Calculated properties

According to HSE06+D3, a freestanding sheet of TiSn3S8 (space group P2/m) (2 monolayers) has an energy of cleavage of 0.24 J/m².

According to r2SCAN+D3(BJ), a freestanding sheet of YHBrI (space group R3m) (2 monolayers) has an energy of cleavage of 0.24 J/m².

At the r2SCAN+rVV10 level, a freestanding sheet of NbV3Te8 (space group R-3m) (2 monolayers) shows an energy of cleavage of 0.24 J/m².

According to r2SCAN+D3(BJ), a sheet of NbW2S5Te (space group Cm) (2 layers) has an energy of cleavage of 0.50 J/m².